{"compound": "Zn3AuPt2Y3", "space_group": "No. 189", "method": "r2SCAN meta-GGA", "volume-specific absorption cross-section σ_abs/V of a small sphere in H₂O (400–700 nm) [μm²/μm³]": 19, "volume-specific absorption cross-section σ_abs/V of a small sphere in H₂O (700–1350 nm) [μm²/μm³]": 5.9}
{"compound": "Mn3Si", "space_group": "Pmm2", "method": "r2SCAN meta-GGA", "electric field gradient (EFG) V_zz at silicon nuclei [×10²¹ V/m²]": 3.24, "EFG asymmetry parameter η at the Si site": 0.12}
{"compound": "Cr2Cu5O10", "space_group": "No. 2", "method": "r2SCAN+U", "magnetic moment per atom [Bohr magnetons per atom]": 0.0}
{"compound": "AlZnAu", "space_group": "No. 216", "method": "r2SCAN meta-GGA", "Fermi-level DOS projected onto Au 5d orbitals (per eV per Au atom)": 0.073, "Fermi-level DOS projected onto Zn 3d orbitals (per eV per Zn atom)": 0.010, "Fermi-level DOS projected onto Al 3p orbitals (per eV per Al atom)": 0.53}
{"compound": "Sc2SmNa3Te6", "space_group": "No. 12", "method": "r2SCAN+rVV10", "Sc–Te nearest-neighbor distance [Å]": 2.95, "Sm–Te nearest-neighbor distance [Å]": 3.10, "Na–Te nearest-neighbor distance [Å]": 3.11}
{"compound": "InMgSr2", "space_group": "No. 123", "method": "r2SCAN meta-GGA", "imaginary part of the interband dielectric function at 0.5 eV": 106, "imaginary part of the interband dielectric function at 0.75 eV": 42, "imaginary part of the interband dielectric function at 1 eV": 16, "imaginary part of the interband dielectric function at 1.25 eV": 12, "imaginary part of the interband dielectric function at 1.5 eV": 14, "imaginary part of the interband dielectric function at 2 eV": 16}
{"compound": "Ti2Ta2NbC5", "space_group": "R3m", "method": "r2SCAN meta-GGA", "total DOS at the Fermi energy calculated with SOC [per eV per atom]": 0.29, "cohesive energy per atom with spin-orbit coupling (SOC) [eV/atom]": 7.68}
{"compound": "PuCaRbCl6", "space_group": "No. 163", "method": "r2SCAN+rVV10", "atomic volume [Å³ per atom]": 33}
{"compound": "MnCrWO6", "space_group": "P-1", "method": "r2SCAN+U shifted to the HSE06 gap", "refractive index in the long-wavelength limit": 2.46, "high-frequency relative permittivity": 6.06, "index of refraction at 589 nm": 2.73, "zero-frequency electronic birefringence Δn(0)": 0.262, "optical birefringence at 589 nm": 0.489, "direct-transition absorption onset at α = 1 × 10⁴ cm⁻¹ [eV]": 2.38}
{"compound": "BiAg2NaO4", "space_group": "No. 129", "method": "r2SCAN meta-GGA", "electric field gradient (EFG) V_zz at sodium nuclei [×10²¹ V/m²]": 0.70, "EFG asymmetry parameter η at the Na site": 0.00, "absolute value of the nuclear quadrupole coupling constant of sodium [MHz]": 1.77, "highest NQR transition frequency for Na [MHz]": 0.884, "electric field gradient (EFG) V_zz at silver nuclei [×10²¹ V/m²]": 11.9, "EFG asymmetry parameter η at the Ag site": 0.65}
{"compound": "ZnFe14Mn", "space_group": "No. 65", "method": "r2SCAN meta-GGA", "DOS at E_F [per eV per atom]": 0.72}
{"compound": "C4H16B10", "space_group": "No. 15", "method": "r2SCAN+rVV10", "conduction-band effective mass [mₑ]": 1.40}